alpha-MnAs by r²SCAN => shear elastic modulus 45 GPa, Young's modulus 110 GPa
orthorhombic MgNi2H3 in #64 by r²SCAN => shear elastic modulus 63 GPa, Young's modulus 163 GPa
cubic Cs2TlGaF6 in #225 by r²SCAN => shear elastic modulus 16 GPa, Young's modulus 43 GPa
tetragonal CaOsSi in #129 by r²SCAN => shear elastic modulus 49 GPa, Young's modulus 120 GPa
tetragonal Cr2Ga3 in #83 by r²SCAN => shear elastic modulus 48 GPa, Young's modulus 120 GPa
CaPdCd2 in Cmcm by r²SCAN => shear elastic modulus 21 GPa, Young's modulus 57 GPa
tetragonal PtS in #131, non-spin-polarized by r²SCAN => shear elastic modulus 36 GPa, Young's modulus 99 GPa
monoclinic Zn2As2O7 in #12 by r²SCAN+rVV10 => shear elastic modulus 37 GPa, Young's modulus 102 GPa
orthorhombic RbCuO2 in #63, non-spin-polarized by r²SCAN => shear elastic modulus 16 GPa, Young's modulus 42 GPa
hexagonal Ti3V3Ge2B in #189 by r²SCAN => shear elastic modulus 100 GPa, Young's modulus 247 GPa
tetragonal SrLaF4 in #123 by r²SCAN => shear elastic modulus 37 GPa, Young's modulus 96 GPa
LiOs2 in P-3m1 by r²SCAN => shear elastic modulus 61 GPa, Young's modulus 163 GPa